Calculated properties

hcp Ru(0001) capped with ThSi₂-type LaSi₂(100), layers listed bottom to top, 30:3 commensurate supercell, up to 1.5% strain, close-packed directions misaligned by 26° between successive crystals; LAK + Landauer transport (remark: the same calculation in r2SCAN missed its lab check on sharp joins of pure metals; an idealized interface); specific resistance: 2.98 fΩ m²; mean electron reflection probability (incident from the lower Ru): 86.2 %; mean electron reflection probability (incident from the upper LaSi2): 55.4 %; Landauer conductance per area: 0.2377 ×10¹⁵ S/m²
CSL Σ=3 asymmetric tilt boundary in fcc Cu, with (11 11 1̄) of one grain facing (115) of the other and a common [11̄0] tilt axis; PBEsol + Landauer transport (remark: the same calculation in r2SCAN missed its lab check); specific resistance: 0.104 fΩ m²; mean electron reflection probability (incident from the (11 11 -1) grain): 12.3 %; mean electron reflection probability (incident from the (115) grain): 9.11 %; Landauer conductance per area: 1.029 ×10¹⁵ S/m²
Σ27 (552)[1-10] symmetric tilt grain boundary in fcc Rh; LAK + Landauer transport (remark: the same calculation in r2SCAN missed its lab check); specific resistance: 0.427 fΩ m²; mean electron reflection probability: 49.5 %; Landauer conductance per area: 1.159 ×10¹⁵ S/m²
Σ13 (510)[001] symmetric tilt grain boundary in fluorite CoSi2; LDA + Landauer transport (remark: the same calculation in r2SCAN missed its lab check on pure metals' clean boundaries; its magnetic state is unsure); specific resistance: 1.45 fΩ m²; mean electron reflection probability: 54.0 %; Landauer conductance per area: 0.3730 ×10¹⁵ S/m²
hcp Ru (426̄3) twin boundary; r2SCAN + Landauer transport (remark: this method missed its lab check); specific resistance: 0.779 fΩ m²; mean electron reflection probability: 54.8 %; Landauer conductance per area: 0.7036 ×10¹⁵ S/m²
Σ11 (332)[1-10] symmetric tilt grain boundary in bcc Nb; LAK + Landauer transport (remark: the same calculation in r2SCAN missed its lab check); specific resistance: 0.527 fΩ m²; mean electron reflection probability: 49.3 %; Landauer conductance per area: 0.9354 ×10¹⁵ S/m²
asymmetric 21.8° grain boundary (1 -5 3)/(1 -17 5) (Σ21) in fcc Ir; LAK + Landauer transport (remark: the same calculation in r2SCAN missed its lab check); specific resistance: 0.509 fΩ m²; mean electron reflection probability (incident from the (1 -5 3) grain): 50.4 %; mean electron reflection probability (incident from the (1 -17 5) grain): 50.5 %; Landauer conductance per area: 0.9916 ×10¹⁵ S/m²
Σ59 (7-13)[11-2] symmetric tilt grain boundary in rock-salt TiN; PBEsol + Landauer transport (remark: the same calculation in r2SCAN missed its lab check on pure metals' clean boundaries); specific resistance: 1.34 fΩ m²; mean electron reflection probability: 62.0 %; Landauer conductance per area: 0.4630 ×10¹⁵ S/m²
Al-rich planar antiphase boundary with habit plane (1 1 1) and shift vector 1/2[1 1̄ 1] in RuAl with the CsCl structure; r2SCAN + Landauer transport (remark: this method missed its lab check on pure metals' clean boundaries); specific resistance: 1.35 fΩ m²; mean electron reflection probability: 65.2 %; Landauer conductance per area: 0.4834 ×10¹⁵ S/m²
Σ9 (221)[1-10] symmetric tilt grain boundary in bcc Ta; PBEsol + Landauer transport (remark: the same calculation in r2SCAN missed its lab check); specific resistance: 0.974 fΩ m²; mean electron reflection probability: 63.3 %; Landauer conductance per area: 0.6491 ×10¹⁵ S/m²
C11b MoSi2(110) / Si-terminated fluorite NiSi2(111) junction, lowest layer listed first, 3 and 4 surface cells matched, strain within 1.5%, close-packed rows parallel; r2SCAN + Landauer transport (remark: this method missed its lab check on sharp joins of pure metals; an idealized interface; sensitive to the cell, as the crystal has few channels; a lower structure may exist); specific resistance: 9.96 fΩ m²; mean electron reflection probability (incident from the lower MoSi2): 42.1 %; mean electron reflection probability (incident from the upper NiSi2): 88.0 %; Landauer conductance per area: 0.06529 ×10¹⁵ S/m²
Ti-terminated rock-salt TiN(111) / L12 Al3Sc(111) junction, lowest layer listed first, 4 and 1 surface cells matched, strain within 1.8%, close-packed rows parallel; LAK + Landauer transport (remark: the same calculation in r2SCAN missed its lab check on sharp joins of pure metals; an idealized interface); specific resistance: 3.02 fΩ m²; mean electron reflection probability (incident from the lower TiN): 82.5 %; mean electron reflection probability (incident from the upper Al3Sc): 57.5 %; Landauer conductance per area: 0.2316 ×10¹⁵ S/m²